r2SCAN run on Re3Ag on amorphous Al2O3 (remark: a learned potential made the glass) finished: work function of the parted electrode = 4.029 eV, unrelaxed work of separation = 1.077 J/m²
r2SCAN run on largely disordered Os3Tl gate on a-HfO2 (remark: a learned potential made the glass) finished: work function of the parted electrode = 4.464 eV, unrelaxed work of separation = 1.335 J/m²
r2SCAN run on crystalline Hf3Tl on amorphous Al2O3 (remark: a learned potential made the glass) finished: work function of the parted electrode = 3.946 eV, unrelaxed work of separation = 3.436 J/m²
r2SCAN run on Zr3Ru gate on a-HfO2 (remark: a learned potential made the glass) finished: work function of the parted electrode = 3.371 eV, unrelaxed work of separation = 3.497 J/m²
r2SCAN run on Mo3Rh gate on a-ZrO2 (remark: a learned potential made the glass) finished: work function of the parted electrode = 4.214 eV, unrelaxed work of separation = 2.735 J/m²
r2SCAN run on FeW on amorphous HfO2 (remark: a learned potential made the glass) finished: work function of the parted electrode = 4.288 eV, unrelaxed work of separation = 2.987 J/m²
r2SCAN run on largely disordered BeMo gate on a-HfO2, with 4.5 interfacial O atoms per nm² (remark: a learned potential made the glass) finished: work function of the parted electrode = 4.564 eV
r2SCAN run on largely disordered HfSr gate on a-ZrO2 (remark: a learned potential made the glass) finished: work function of the parted electrode = 2.771 eV, unrelaxed work of separation = 4.012 J/m²
r2SCAN run on largely disordered TaY gate on a-Al2O3, with 2 interfacial O atoms per nm² (remark: a learned potential made the glass) finished: work function of the parted electrode = 3.026 eV, unrelaxed work of separation = 3.852 J/m²
r2SCAN run on Y3In on amorphous HfO2 (remark: a learned potential made the glass) finished: work function of the parted electrode = 2.993 eV
r2SCAN run on Pb3W gate on a-ZrO2 (remark: a learned potential made the glass) finished: work function of the parted electrode = 3.852 eV, unrelaxed work of separation = 0.354 J/m²
r2SCAN run on crystalline NbZr gate on a-ZrO2, with 7 interfacial O atoms per nm² (remark: a learned potential made the glass) finished: work function of the parted electrode = 4.182 eV, unrelaxed work of separation = 3.771 J/m²
r2SCAN run on Ca3Pt gate on a-HfO2 (remark: a learned potential made the glass) finished: work function of the parted electrode = 2.778 eV
r2SCAN run on CdCr gate on a-ZrO2 (remark: a learned potential made the glass) finished: work function of the parted electrode = 3.894 eV, unrelaxed work of separation = 0.988 J/m²
r2SCAN run on HfTi gate on a-Al2O3 (remark: a learned potential made the glass) finished: work function of the parted electrode = 3.528 eV, unrelaxed work of separation = 4.094 J/m²
r2SCAN run on crystalline Nb3Al gate on a-Al2O3 (remark: a learned potential made the glass) finished: work function of the parted electrode = 4.289 eV, unrelaxed work of separation = 2.470 J/m²
r2SCAN run on crystalline Nb3ZrN4 gate on a-HfO2 (remark: a learned potential made the glass) finished: work function of the parted electrode = 2.617 eV, unrelaxed work of separation = 2.285 J/m²
r2SCAN run on crystalline Ca gate on a-HfO2 (remark: a learned potential made the glass) finished: work function of the parted electrode = 2.967 eV, unrelaxed work of separation = 3.297 J/m²
r2SCAN run on Cr3Zr gate on a-ZrO2 (remark: a learned potential made the glass) finished: work function of the parted electrode = 3.608 eV, unrelaxed work of separation = 3.487 J/m²
r2SCAN run on largely disordered Mg3V gate on a-HfO2 (remark: a learned potential made the glass) finished: work function of the parted electrode = 3.554 eV, unrelaxed work of separation = 2.488 J/m²
r2SCAN run on Pb3Ba gate on a-ZrO2 (remark: a learned potential made the glass) finished: work function of the parted electrode = 2.398 eV, unrelaxed work of separation = 1.510 J/m²
r2SCAN run on CdTi gate on a-ZrO2 (remark: a learned potential made the glass) finished: work function of the parted electrode = 3.485 eV, unrelaxed work of separation = 2.275 J/m²
r2SCAN run on crystalline Zr3TiC4 gate on a-HfSiO4, with 4.5 interfacial O atoms per nm² (remark: a learned potential made the glass) finished: work function of the parted electrode = 4.339 eV
r2SCAN run on crystalline Ta3ZrN4 gate on a-ZrO2 (remark: a learned potential made the glass) finished: work function of the parted electrode = 4.684 eV, unrelaxed work of separation = 1.093 J/m²